thermal ALD of Ru on Ru(0001) from Ru(CO)5, then NH3, then H2, doses: 10 Pa for 2 s then 100 Pa for 10 s then 100 Pa for 10 s, with 5 s purges
functional: a mean-field microkinetic model on RPBE//rev-vdW-DF2 (worse than guessing on published processes)
remark: this model missed its lab check; the model has no sink for the precursor's carbon, so any that stays limits growth; unlimited, CVD-like growth from an endless supply of gas, with solid C favoured
net per-cycle Ru growth at 200 °C: 130000 atoms/nm²